First-principles data

crystal	space group	functional	E_f [eV atom⁻¹]
CsSn5Cl11	C2/m, #12	r²SCAN+rVV10	-1.31